Calculated properties

1. amorphous InGaZnO4 of low density (5.24 g/cm³), O atom (bonded to 2 Ga and 1 Zn; 3.71 Å from the defect) at interstitial H (charge +1; as a hydroxyl; nearest metals Ga at 2.5 Å, Zn at 2.5 Å, Zn at 2.9 Å, In at 3.1 Å and In at 3.4 Å): r2SCAN meta-GGA (remark: not checked against measurements; a learned potential made the glass; without the cell's charged background, about 0.2 eV higher per unit of positive charge; with the core hole its sign may differ) initial-state O 1s binding-energy shift (relative to its element's mean in the defect-free film) -0.34 eV, initial-state O 1s binding-energy shift (relative to the same atom without the defect) 0.15 eV